HSE06 + spin-orbit coupling gives a GaAs/GaPSb (Sb fraction 0.4375) heterostructure (substrate: GaAs(001)) a conduction band step from GaAs to GaP0.5625Sb0.4375 of 0.356 eV, a valence band step from GaP0.5625Sb0.4375 to GaAs of -0.317 eV, a calculated energy gap of GaAs of 1.30 eV and a calculated energy gap of GaP0.5625Sb0.4375 of 1.34 eV.